Bi3SbTe6 in P2_1/m, #11, Si-for-Bi substitution (site 2 of 3), 1 out of 12 by DFT-r2SCAN → lattice constant a 13.15 Å, lattice constant b 4.352 Å, lattice constant c 13.49 Å, mean distance from the doped site to its 6 nearest neighbours 2.947 Å, change in volume per atom -1.644 %
Sb2As2Te3 in Pm, #6 by MS0 (remark: doubtful: it includes the strain energy of another functional's geometry) → energy of mixing from Sb4Te3 and As4Te3 in the R-3m structure 8.248 meV/atom
Cd3ZnS3Te in Cm by Stillinger-Weber (force field) (remark: without LO-TO splitting) → highest zone-center phonon 411 cm⁻¹
Fe7Ir in P4/mmm, #123, Cu-for-Ir substitution, 1 out of 4 by DFT-PBEsol → lattice constant a 4.004 Å, lattice constant c 5.696 Å, mean distance from the doped site to its 8 nearest neighbours 2.456 Å, change in volume per atom -1.405 %
V2AgO6 in P-1, #2, (100) slab, 6.9 Å thin film by DFT-r2SCAN (remark: doubtful) → magnetic moment 0.11 μB per atom
Au3In2Bi2 in C2/m, #12, (110) slab, 12.2 Å thin film by DFT-r2SCAN (remark: doubtful: the cells may differ in a second way, such as a distortion that only some of them made, so their differences needn't come from the stated change) → surface energy 0.46 J/m²
zinc-blende InP in F-43m, Se substituting for In, 1 in 16 by MS-B86bl (remark: doubtful: it includes the strain energy of another functional's geometry) → substitution energy 3.50 eV
In8N3As5 in I-4m2, #119, Ge-for-As substitution (site 1 of 2), 1 out of 10 by SOGGA → density of states within about 0.4 eV of the Fermi level 0.231 states/eV per atom
NbRhCo4 in F-43m, #216, neutral Nb-on-Co antisite defect, 24-atom host supercell by vdW-DF2 → density of states within about 0.4 eV of the Fermi level 1.389 states/eV per atom, spin polarisation near the Fermi level -42.18 %, net spin moment of the cell 15.81 μB, largest spin moment on one atom 1.257 μB
Ga2PSb in C2/m, #12, (010) slab, 7.3 Å thin film by DFT-HSE06 → calculated band gap 0.00 eV
SnGe3 in C2, #5, (100) slab, H-capped slab of thickness 4.2 Å by PET-MAD-S 1.6 (machine-learned potential) → surface energy relative to the bulk and H2 molecules 0.447 J/m²
Ca2Ni2Zn in Immm by r2SCAN-L → calculated band gap 0.00 eV
MnCo2Ga3 in P4/mmm, (110) surface, 7.8 Å film by DFT-r2SCAN (remark: doubtful) → surface energy 1.45 J/m²
ZrTa2MoGe2 in Fmm2, #42 by PBEsol+DMFT → calculated band gap 0.00 eV
Ti3Ru in Immm, #71 by rMS-RPBEl (remark: doubtful: it includes the strain energy of another functional's geometry) → formation energy -0.41 eV per atom
RbAuSeS2 in C2/c, (100) surface, 9.1 Å film by DFT-PBEsol (remark: doubtful: the cells may differ in a second way, such as a distortion that only some of them made, so their differences needn't come from the stated change) → calculated smallest direct gap 1.277 eV
Sr2CuGaO3S in P4/nmm, #129, (100) slab, 5.8 Å thin film by r2SCAN+D4 → electron affinity 3.00 eV
Pt2Si in P31m, Pb substituting for Si (9-fold site), 1 in 9 by DFT-PBEsol → lattice constant a 6.626 Å, lattice constant c 3.540 Å, mean distance from the doped site to its 9 nearest neighbours 2.708 Å, change in volume per atom 4.064 %
La2BiSbO8 in C2, #5 by DFT-HSE06 → formation energy -2.23 eV per atom
Sc4AgZn2Al in R-3m, neutral Al vacancy, 32-atom cell by DFT-r2SCAN → mean outward shift of the defect site's first shell of neighbours -0.107 Å, largest shift of a host atom 0.111 Å
Pb3CdSSe3, neutral Pb-on-Cd antisite defect in a sheet, 32-atom host supercell by HISS (remark: doubtful) → electron affinity 3.07 eV
titanite-type CaAlSiO4F by TPSSh → calculated widest gap near the Fermi level 6.601 eV, calculated gap between filled and empty levels 6.601 eV
wolframite-type scandium niobate, Pb-for-Nb substitution, 1 out of 4 by TM → net spin moment of the cell 1 μB, largest spin moment on one atom 0.123 μB
Ni3CuSn3 in Cm by DFT-PBEsol → formation energy -0.14 eV per atom